- adsorbed Si<sub>2</sub>H<sub>6</sub> on bare Mo(110), coverage 0.89 per nm², reacted: split into 2 × SiH3 (on Mo), 1 Si-Si bond opened: rev-vdW-DF2 (remark: the same calculation in r2SCAN+rVV10 missed its lab check; other products may be lower) reactive adsorption energy relative to the gas-phase molecule (negative = exothermic) -4.54 eV
- SiH<sub>2</sub>I<sub>2</sub> on mono-F-terminated Si(100)-(2×1), both dimer atoms carrying one F each, coverage 0.85 per nm², reacted: split into SiH2FI (with F from the surface, unbound) and I (on Si), 1 I-Si bond opened: ωB97M-V//r²SCAN+rVV10 (remark: not checked against measurements; other products may be lower) reactive adsorption energy relative to the gas-phase molecule (negative = exothermic) -0.99 eV
- SiH<sub>2</sub>I<sub>2</sub> on the unpassivated (111) face of bixbyite-phase Y<sub>2</sub>O<sub>3</sub>, coverage 0.52 per nm², reacted: split into SiH2I (on O and Y) and I (on Y), 1 I-Si bond opened: rev-vdW-DF2//r²SCAN+rVV10 (remark: not checked against measurements; other products may be lower) reactive adsorption energy relative to the gas-phase molecule (negative = exothermic) -3.93 eV
- SiH3(NMe2) adsorbed on fluorinated rutile TiO2(110), with 5.2 terminal F and 5.2 bridging F per nm², coverage 0.87 per nm², reacted: its Si on 2 F, rearranged, and in the adsorbate 1 Si-H bond opened and 1 N-H bond formed: HSE06-D3//r²SCAN+rVV10 (remark: not checked against measurements; electrons probably enter the slab's conduction band, so it's sensitive to the cell and method; depends on the slab's thickness; the surface is metastable, as it has a lower form; other products may be lower) reactive adsorption energy relative to the gas-phase molecule (negative = exothermic) -3.02 eV
- CoCp(CO)2 adsorbed on bare Rh(111), coverage 1.01 per nm², reacted: split into CoC6H5O (on Rh) and CO (on Rh), 1 Co-C bond opened: rev-vdW-DF2 (remark: the same calculation in r2SCAN+rVV10 missed its lab check; other products may be lower) reactive adsorption energy relative to the gas-phase molecule (negative = exothermic) -3.56 eV
- HBr on hydroxylated monoclinic HfO<sub>2</sub>(001) with 7.6 bridging OH per nm², coverage 0.95 per nm², reacted: split into Br (on Hf) and H (on O), 1 Br-H bond opened: rev-vdW-DF2//r²SCAN+rVV10 (remark: not checked against measurements; other products may be lower) reactive adsorption energy relative to the gas-phase molecule (negative = exothermic) -1.45 eV
- ZnEt2 adsorbed on bare Si0.5Ge0.5(100), with buckled dimers (p(2×2)), coverage 0.82 per nm², reacted: split into ZnC2H5 (on Ge) and C2H5 (on Si), 1 Zn-C bond opened: rev-vdW-DF2//r²SCAN+rVV10 (remark: the same calculation in r2SCAN+rVV10 missed its lab check; one random arrangement of the alloy; other products may be lower) reactive adsorption energy relative to the gas-phase molecule (negative = exothermic) -2.43 eV
- ZrCp(NMe2)3 adsorbed on amorphous Al2O3 with 7.2 OH per nm², coverage 0.45 per nm², reacted: ZrC11H24N3 (with H from the surface, on O): r²SCAN+rVV10 (remark: not checked against measurements; one small patch, and a learned potential made the glass; the surface is metastable, as it has a lower form; other products may be lower) reactive adsorption energy relative to the gas-phase molecule (negative = exothermic) -2.46 eV
- Si2H6 adsorbed on bare Cu(111), coverage 1.14 per nm², reacted: split into 2 × SiH3 (on Cu), 1 Si-Si bond opened: rev-vdW-DF2 (remark: the same calculation in r2SCAN+rVV10 missed its lab check; other products may be lower) reactive adsorption energy relative to the gas-phase molecule (negative = exothermic) -1.22 eV
- BCl3 adsorbed on bare β-Si3N4(0001), coverage 0.67 per nm², reacted: split into BCl2 (on N and Si) and Cl (on Si), 1 B-Cl bond opened: RPBE-D3//r²SCAN+rVV10 (remark: not checked against measurements; the surface is metastable, as it has a lower form; other products may be lower) reactive adsorption energy relative to the gas-phase molecule (negative = exothermic) -3.86 eV
- HBr adsorbed on bare cubic TaN(100), distorted, coverage 0.65 per nm², reacted: split into Br (on Ta) and H (on Ta), 1 Br-H bond opened: RPBE (remark: the same calculation in r2SCAN+rVV10 missed its lab check; the thin slab distorts; the surface is metastable, as it has a lower form) reactive adsorption energy relative to the gas-phase molecule (negative = exothermic) -2.19 eV
- adsorbed NO on bare W(110), coverage 0.88 per nm², reacted: split into N (on W) and O (on W), 1 N-O bond opened: vdW-DF2 (remark: the same calculation in r2SCAN+rVV10 missed its lab check; other products may be lower) reactive adsorption energy relative to the gas-phase molecule (negative = exothermic) -6.74 eV
- COS on trimethylsilylated α-cristobalite SiO<sub>2</sub>(101) (2.4 OSiMe3 and 2.4 OH per nm²), coverage 0.61 per nm², reacted: C2H3SO (with CH3 from the surface, on Si): RPBE-D3//r²SCAN+rVV10 (remark: not checked against measurements; one of several forms of this termination; other products may be lower) reactive adsorption energy relative to the gas-phase molecule (negative = exothermic) -0.53 eV
- AlMe2Cl adsorbed on bare β-Ga2O3(010), coverage 0.73 per nm², reacted: split into AlCH3Cl (on Ga and O) and CH3 (on Ga), 1 Al-C bond opened: r²SCAN+rVV10 (remark: not checked against measurements; counts from the monomer, though the vapour can be largely dimers; the surface is metastable, as it has a lower form; other products may be lower) reactive adsorption energy relative to the gas-phase molecule (negative = exothermic) -5.13 eV
- SiH2I2 adsorbed on Ir(111), with a quarter layer of O in fcc hollows (2×2), coverage 0.98 per nm², reacted: split into SiHI (on Ir and O), OH (with O from the surface, unbound) and I (on Ir), 1 Si-H and 1 I-Si bonds opened: vdW-DF2 (remark: not checked against measurements; other products may be lower) reactive adsorption energy relative to the gas-phase molecule (negative = exothermic) -2.99 eV
- atomic oxygen on the ruthenium (0001) surface with all fcc hollow sites occupied by hydrogen, coverage 0.99 per nm², reacted: OH (with H from the surface, on Ru): rev-vdW-DF2 (remark: not checked against measurements; other products may be lower) reactive adsorption energy relative to the gas-phase molecule (negative = exothermic) -5.06 eV
- TiN(111) with 1 ML NH on the next N sites and adsorbed O<sub>3</sub>, coverage 1.08 per nm², reacted: split into O2H (with H from the surface, on Ti) and O (on Ti), 1 O-O bond opened: vdW-DF2 (remark: not checked against measurements; an idealized termination; other products may be lower) reactive adsorption energy relative to the gas-phase molecule (negative = exothermic) -5.36 eV
- Si(nPr)Cl3 adsorbed on bare RuO2(110), coverage 0.85 per nm², reacted: split into SiC3H7Cl2 (on O and Ru) and Cl (on Ru), 1 Si-Cl bond opened: r²SCAN+rVV10 (remark: this method missed its lab check; the slab's magnetism is unchecked; the slab's magnetism is probably much exaggerated; other products may be lower) reactive adsorption energy relative to the gas-phase molecule (negative = exothermic) -3.23 eV
- GaN(0001) with OH on three of every four top Ga atoms and H<sub>2</sub>O on the fourth, with adsorbed BCl<sub>3</sub>, coverage 0.95 per nm², reacted: split into BOHCl2 (with OH from the surface, unbound) and Cl (on Ga), 1 B-Cl bond opened: r²SCAN+rVV10 (remark: not checked against measurements; the slab has an unscreened polarization field; the surface is metastable, as it has a lower form; other products may be lower) reactive adsorption energy relative to the gas-phase molecule (negative = exothermic) -1.91 eV
- adsorbed HF on bare Ti(0001), coverage 0.84 per nm², reacted: split into F (on Ti) and H (on Ti), 1 F-H bond opened: r²SCAN+rVV10 (remark: this method missed its lab check; the slab's magnetism is unchecked; the slab's magnetism is probably much exaggerated) reactive adsorption energy relative to the gas-phase molecule (negative = exothermic) -4.11 eV
- SiMe3(OH) adsorbed on hydroxylated monoclinic ZrO2(-111), with 4.5 bridging OH per nm², coverage 0.75 per nm², reacted: split into SiC3H9O (on Zr) and H (on O), 1 O-H bond opened: HSE06-D3//r²SCAN+rVV10 (remark: not checked against measurements; other products may be lower) reactive adsorption energy relative to the gas-phase molecule (negative = exothermic) -1.89 eV
- SiMe3Cl adsorbed on bare wurtzite ZnO(10-10), coverage 0.75 per nm², reacted: split into SiC3H9 (on O) and Cl (on Zn), 1 Si-Cl bond opened: RPBE-D3//r²SCAN+rVV10 (remark: not checked against measurements; other products may be lower) reactive adsorption energy relative to the gas-phase molecule (negative = exothermic) -2.24 eV
- adsorbed SiCl<sub>4</sub> on bare Nb(110), coverage 0.81 per nm², reacted: split into SiCl (on Nb) and 3 × Cl (on Nb), 3 Si-Cl bonds opened: rev-vdW-DF2 (remark: the same calculation in r2SCAN+rVV10 missed its lab check; other products may be lower) reactive adsorption energy relative to the gas-phase molecule (negative = exothermic) -6.48 eV